Calculated properties

formula  method  log10 of the forward rate constant in s⁻¹ at 200 °C  log10 of the forward rate constant in s⁻¹ at 300 °C  log10 of the forward rate constant in s⁻¹ at 400 °C  log10 of the site-normalized backward rate constant in s⁻¹ at unit coverages, 300 °C  log10 of the reaction probability per gas-surface collision at 300 °C
dissociation of adsorbed CO into C* and O* on Ir(111)  harmonic transition-state theory on RPBE//rev-vdW-DF2  -24.5  -18.1  -13.6  -2.6  -18.8